NbW4Cr5 (P4/mmm, #123) by DFT (r2SCAN) => average volume per atom 13.8 Å3/atom
Hf2Nb2C3 (C2/m, #12) by DFT-PBEsol => average volume per atom 13.1 Å3/atom
Sc6As4TeS (C2/m, #12) by DFT (r2SCAN) => average volume per atom 20.8 Å3/atom
SiC2N4 (Pn-3m), +2% biaxial strain in the (001) plane by hybrid DFT (HSE06) => average volume per atom 20.8 Å3/atom